DFT results

| Crystal | Space group | Method | Theoretical bandgap energy [eV] |
|---|---|---|---|
| cubic Ag₂HfSO₆ | Fm-3m, #225 | QSGW | 4.33 |